Computed values

DFT (r2SCAN) predicts that the (31-43) twin grain boundary in hcp ruthenium has a shortest ruthenium-ruthenium distance of 2.29 Å.